Calculated properties

4H-SiC (P63mc), interstitial H, 4H polytype, charge +1, no free-carrier scattering, 1e20 defects/cm³, averaged over directions by PBEsol (partly with r²SCAN force constants) + T-matrix and Boltzmann transport (remark: the same calculation in r2SCAN missed its lab check on dopants that give free carriers; the defect's scattering is probably a little low; rough, as an atom is too loosely held to be harmonic; rough, as it relaxed to another structure than r2SCAN's; that move may be an artifact of one k-point; rough, as its distortion may be an artifact of one k-point) -> 300 K lattice thermal conductivity with phonon MFPs boundary-limited to 20 nm 26.8 W/m-K, 300 K lattice thermal conductivity with phonon MFPs boundary-limited to 100 nm 64.3 W/m-K, 300 K lattice thermal conductivity with phonon MFPs boundary-limited to 1000 nm 143 W/m-K
β-Ga2O3, Fe substituting for Ga (Fe_{Ga}), octahedral Ga site, neutral charge state, 5 unpaired electrons, defect concentration 1 × 10²⁰ cm⁻³, directionally averaged by PBEsol (partly with r²SCAN force constants) + T-matrix and Boltzmann transport (remark: the same calculation in r2SCAN missed its lab check; leaves out scattering by the defect's spin or reorientation; the change in the bonds probably reaches beyond the atoms calculated) -> 300 K lattice thermal conductivity with phonon MFPs boundary-limited to 20 nm 5.77 W/m-K, 300 K lattice thermal conductivity with phonon MFPs boundary-limited to 100 nm 9.42 W/m-K, 300 K lattice thermal conductivity with phonon MFPs boundary-limited to 1000 nm 14.1 W/m-K
ZnInGaO4 (#160), P substituting for O (P_{O}), orientationally averaged, ordered configuration, Ga3Zn1-coordinated O site, defect charge -1, 1×10²⁰ defects per cm³, scattering by free carriers not included by PBEsol (partly with r²SCAN force constants) + T-matrix and Boltzmann transport (remark: the same calculation in r2SCAN missed its lab check on dopants that give free carriers; the real, disordered material conducts heat much less well) -> LTC at room temperature with the defect modelled solely by its mass difference ΔM 23.1 W/m-K
diamond (C), Nb at a substitutional site (Nb_{C}), q = -1, 2 unpaired spins, without phonon-carrier scattering by PBEsol (partly with r²SCAN force constants) + T-matrix and Boltzmann transport (remark: the same calculation in r2SCAN missed its lab check on dopants that give free carriers; leaves out scattering by the defect's spin or reorientation; from a small supercell, whose images affect the defect strongly) -> lattice thermal conductivity at room temperature for a defect concentration of 1 × 10¹⁷ cm⁻³ 2290 W/m-K, k_L (300 K, defect conc. 1e18 cm⁻³) 2140 W/m-K, lattice thermal conductivity (LTC) with 1 × 10^19 defects/cm^3 at room temperature 1450 W/m-K, κ_L at room temperature with 1 × 10²⁰ defects/cm³ 463 W/m-K
wurtzite AlN (#186), P substituting for Al (P_{Al}), charge state 0, defect concentration 1×10²⁰ cm⁻³, orientational average by HSE06 (partly with r²SCAN force constants) + T-matrix and Boltzmann transport (remark: the same calculation in r2SCAN missed its lab check) -> LTC at room temperature with the defect modelled solely by its mass difference ΔM 334 W/m-K, LTC at room temperature with the defect modelled solely by changes in interatomic force constants 140 W/m-K
wurtzite GaN, Au substituting for Ga (Au_{Ga}), q = +1, S = 3/2, n_def = 1×10²⁰ cm⁻³, without phonon–carrier scattering, orientational average by HSE06 (partly with r²SCAN force constants) + T-matrix and Boltzmann transport (remark: the same calculation in r2SCAN missed its lab check on dopants that give free carriers; leaves out scattering by the defect's spin or reorientation; from a small supercell, whose images affect the defect strongly) -> LTC at room temperature with the defect modelled solely by its mass difference ΔM 111 W/m-K
wurtzite BeO (#186), Ga substituting for Be (Ga_{Be}), charge state +1, free-carrier scattering neglected, defect concentration 1 × 10²⁰ cm⁻³, directionally averaged by PBEsol (partly with r²SCAN force constants) + T-matrix and Boltzmann transport (remark: the same calculation in r2SCAN missed its lab check on dopants that give free carriers; the defect's scattering is probably a little low) -> 300 K lattice thermal conductivity with phonon MFPs boundary-limited to 20 nm 45.5 W/m-K, 300 K lattice thermal conductivity with phonon MFPs boundary-limited to 100 nm 98.2 W/m-K, 300 K lattice thermal conductivity with phonon MFPs boundary-limited to 1000 nm 147 W/m-K